First-principles data

Calculations on the (1 1 0) surface plane of Sc8Ag7Ba16LiO32 (I4/mmm) with r2SCAN (remark: may be polar) yield a surface formation energy of 1.34 J m⁻².
With r2SCAN+U, we obtain for Cu15Mg8NiO32 (C2/m) (remark: the magnetic order is undecided) a maximum local magnetic moment of 0.98 μ_B, a Js of 0.02 T and an energy by which FM order is favored over the best competing order of 0.0 meV per magnetic atom.
Calculations on Cd2SiO4 (R-3) with r2SCAN yield a magnetic moment of 0.00 μB/atom.
With HSE06, we obtain for ZrHf3O8 (P1) a calculated bandgap energy of 5.78 eV.
Calculations on the (0 4 1) surface plane of InZn2Th2 (Cmmm) with r2SCAN yield an electron work function of 3.40 eV.
With r2SCAN, we obtain for Sn4Ag4Dy3 (Immm) (remark: 4f moments left out) a magnetic moment of 0.00 μB/atom.
With r2SCAN+rVV10, we obtain for AuCu2AsTe4 (I-42m) a formation enthalpy of 0.00 eV/atom.
Calculations on OsAl8Ca3O16 (P1) with r2SCAN yield a formation enthalpy of -3.03 eV/atom.